DFT results

Compound	Space group	Functional	Interband ε2 (0.5 eV)	Interband ε2 (0.75 eV)	Interband ε2 (1 eV)	Interband ε2 (1.25 eV)	Interband ε2 (1.5 eV)	Interband ε2 (2 eV)
Ag3Mg2Sr	P6/mmm	r²SCAN	45	57	35	15	10	3.6
Cr2PdSe4	Fd-3m	r²SCAN	49	21	8.3	7.1	5.8	7.5